Calculated properties

| crystal | symmetry | method | remark | maximum zone-center phonon frequency (no LO-TO splitting) [cm^-1] |
|---|---|---|---|---|
| hexagonal Ca₂Cu₂PAs | P-6m2, #187 | HSE06 hybrid DFT | without LO-TO splitting | 261 |